orthorhombic Rh₃NiAl₆ (space group Amm2, No. 38) by HISS => theoretical E_g 0.00 eV
monoclinic AsS₂ (space group P2₁, No. 4) by HSEsol => theoretical E_g 1.77 eV
hexagonal Ba₃SrNb₂O₉ (space group P6₃/mmc, No. 194), biaxially strained by +3% in the (0001) plane by r²SCAN => strain component in the direction normal to (0001) -2.741 %
Ti₂AlC MAX phase, biaxially strained by +3% in the (101̄0) plane by PBEsol+DMFT => largest local d moment surviving at long times in the paramagnet 0.057 μB, max. d-shell μ_inst 1.553 μB, effective mass enhancement 1.108
NiCuAl4 (space group C2/m) by HSE06 => mean atomic volume 13.9 Å3/atom
orthorhombic Cu₄Hg₂SnGeSe₈ (space group Amm2, No. 38), under +1.5% shear between [010] and [100] by r²SCAN => mean distance to the closest neighbouring atom 2.457 Å, first-shell Se bond distance (max.) 2.709 Å
triclinic Cu₃As₂O₈ (space group P1̄, No. 2), uniaxial [100] strain of -0.75% by PBEsol (remark: not the ground state) => magnetic moment per atom 0.19 μB per atom
tetragonal AgAlGeO₄ (space group I4̄, No. 82) by r²SCAN => unit-cell edge length a 5.087 Å, c lattice constant 23.24 Å, theoretical density 4.497 g/cc, mean distance to the closest neighbouring atom 1.816 Å
orthorhombic C₅H₃At₂N (space group Fmm2, No. 42) by HSE06+D3(BJ) => theoretical E_g 3.42 eV
tetragonal Ge₃SnSe₂Te₂ (space group P4mm, No. 99), uniaxial [110] strain of -0.8% by PBEsol => strain energy 0.890 meV atom⁻¹, tension-positive uniaxial stress -1.336 GPa
LuCu4 (space group I4/m) by r²SCAN => compression modulus 112 GPa
triclinic C₈H₂₆Al₂N₄ (space group P1̄, No. 2) by HSE06+D3 => unit-cell edge length a 6.066 Å, b-axis length 6.828 Å, c lattice constant 8.564 Å, theoretical density 1.166 g/cc, mean distance to the closest neighbouring atom 1.180 Å, minimum first-shell distance around C 1.090 Å